{"compound": "non-crystalline InGaZnO₄", "system": "Zn atom (bonded to 4 O; 3.68 Å from the defect) at interstitial H (charge +1; as a hydroxyl; nearest metals Ga at 2.4 Å, In at 2.5 Å, In at 2.7 Å, In at 2.9 Å and In at 3.0 Å)", "method": "HSE06 on r2SCAN geometries", "remark": "such values missed their lab check; a learned potential made the glass", "⁶⁷Zn quadrupolar coupling constant C_Q [MHz]": 34.8}